First-principles data

According to PBE0@PBE, zinc-blende MgO has a computed smallest direct gap of 6.122 eV. Experiment gives MgO (Fm-3m) a band gap of 8.0 eV (probably optical gap).